Within SevenNet-0 (machine-learned potential), CsInMo<sub>2</sub>O<sub>8</sub> in P-3m1 is found to have a lowest ω<sub>opt</sub>(Γ) (< 0 if imaginary) of -50.63 1/cm.